Calculated properties

PBEsol run on ordered CdS0.25Se0.5Te0.25 (Pmm2), pressurized to 2 GPa finished: unit-cell edge length a = 4.282 Å, b lattice parameter = 8.584 Å, unit cell dimension c = 6.030 Å, theoretical density = 5.748 g/cm^3, mean nearest-neighbour (NN) spacing = 2.577 Å, average nearest-neighbor distance at the 4-coordinate Cd site = 2.625 Å
HSE06 run on BeCd6Se5Te2 (R3m) finished: calculated Eg (direct) = 0.852 eV
r2SCAN run on CrPt5 (P4/mmm) (remark: doubtful) finished: cell volume per atom = 15 Å³/atom
PBEsol run on Fe5CoNi (Cm), under biaxial strain of -1.5% in the (100) plane finished: cell volume per atom = 11 Å³/atom